1. La2Y2In2O (I4/mmm, #139), in the La2Sc2In2O lattice: HSE06 hybrid DFT (remark: doubtful: the average over energy may be far from the value at the Fermi level itself, and can even change the other way) mean density of states in a window of roughly ±0.2 eV centred on EF 0.421 states/eV per atom
2. RbIBr (Cm), on the lattice of CsIBr: HISS computed bandgap 2.33 eV
3. Fe2MnPd (Fm-3m, #225), at p = 15 GPa: r2SCAN meta-GGA magnetization M 2.43 μ_B/atom
4. C10H6Cl2N2S2 (P-1), at 2 GPa: r²SCAN+D3(BJ) me* 0.80 mₑ
5. CoNi2InSb (P-6m2, #187), +0.75% uniaxial strain parallel to [1-100]: r2SCAN meta-GGA mean density of states in a window of roughly ±0.2 eV centred on EF 0.857 states/eV per atom, total energy per atom referenced to zero strain 0.312 meV per atom, uniaxial normal stress (compression negative) 1.006 GPa
6. GeSiO4 (I4_1md, #109), -1.5% biaxial strain parallel to (001): PBEsol+D3(BJ) total energy per atom referenced to zero strain 6.183 meV per atom, average of the two in-plane principal stresses (tension taken as positive) -7.581 GPa
7. Ag2MnGaSe4 (Aem2): TM magnetization M 0.52 μ_B/atom
8. In2Sb4O8BrCl (I4/mmm, #139): DFT (PBEsol) me* 0.25 mₑ
9. MoMnFeAl (F-43m): PET-OMat-S (machine-learned potential) mean atomic volume 12.5 A^3/atom
10. InAl2GaAs2P2 (Cm): DFT (PBEsol) E_form -0.36 eV atom⁻¹
11. Pd9NiIn2 (P4/mmm): PBEsol+DMFT largest persistent d-electron local moment in the paramagnet 0.584 Bohr magnetons, maximum instantaneous local moment of a d shell 1.030 Bohr magnetons, quasiparticle mass enhancement factor m*/mb 1.328
12. C2H6Hg2O6Te2 (C2/c, #15), at p = 6 GPa: HSE06+D3 mean atomic volume 10.4 A^3/atom
13. HfPdSb (P-62m, #189), -0.5% biaxial strain parallel to (0001): CHGNet 0.3.0 (machine-learned potential) total energy per atom referenced to zero strain 0.231 meV per atom, average of the two in-plane principal stresses (tension taken as positive) -0.440 GPa
14. arsenic pentasulfide (C2/m, #12): rev-vdW-DF2 hole effective mass (harmonic mean over directions) 0.728 mₑ
15. CuMnGaS3 (P1, #1), udud magnetic order: DFT (PBEsol) magnetization M 0.00 μ_B/atom
16. VMo2S4 (C2/m, #12): DFT-LDA magnetization M 0.28 μ_B/atom
17. YNi2Ga (P6_3/mmc, #194): DFT (PBEsol) mean atomic volume 15.9 A^3/atom
18. Ba2InSbP (P21/m), at 2 GPa: r2SCAN meta-GGA mean atomic volume 34.1 A^3/atom
19. Pt4Rh2NiAl7 (C2/m, #12): HSE06 hybrid DFT mean atomic volume 13.7 A^3/atom
20. Ga4Sb3N (Pm-3m, #221): DFT (PBEsol) (remark: without LO-TO splitting) highest phonon wavenumber at q = 0 (without LO–TO splitting) 206 cm-1
21. MgGa (C2/m, #12), +1.6% uniaxial strain parallel to [001]: DFT (PBEsol) (remark: doubtful) total energy per atom referenced to zero strain 1.057 meV per atom
22. Ag2ZnSnS3Te (Cm, #8), Cm-type order, 50% pairs of dissimilar atoms: PET-OMat-S (machine-learned potential) mean atomic volume 25.7 A^3/atom
23. ScAgHfS4 (Imma, #74), -3% uniaxial strain parallel to [010]: DFT (PBEsol) mean atomic volume 21.0 A^3/atom
24. VCu3 (Pmmn): DFT-LDA E_form 0.14 eV atom⁻¹